DFT results

Al2 Ni1 Pt5 in No. 139 was studied in PET-OMat-S (machine-learned potential) (remark: doubtful: the cell and its end members may not have kept one structure), where its enthalpy of mixing ΔH_mix from the Pm-3m end members Ni3Al and Pt3Al equals -15.51 meV per atom.